Computed values

Calculations on a Zn atom (bonded to 5 O; to 4 O without the defect; 3.19 Å from the defect) at an O vacancy holding two H (charge 0; as two H on metals; the missing O was bonded to 1 In, 1 Ga and 1 Zn; nearest metals Zn at 2.6 Å, In at 2.6 Å, Ga at 2.7 Å, Zn at 2.9 Å and Zn at 3.2 Å) in low-density amorphous InGaZnO<sub>4</sub> (5.53 g/cm³) with DFT (r2SCAN) (remark: not checked against measurements; a learned potential made the glass; with the core hole its sign may differ) yield an initial-state Zn 1s core-level binding energy shift relative to the Zn average in the defect-free film of -0.60 eV and an initial-state Zn 1s core-level binding energy shift relative to the same atom in the defect-free structure of -0.68 eV.